## Ge impurity in the Si(001) surface at Br chemical potential Δμ = −0.7 eV
r2SCAN results
surface energy: 1.05 J/m²
clearing potential: -1.07 eV
distance to a phase boundary: 0.36 eV